DFT results

According to ωB97X-D3(BJ), gaseous S2Cl2 (name: disulfur dichloride) has a d(S-Cl) of 2.041 Å and a S–S distance of 1.952 Å.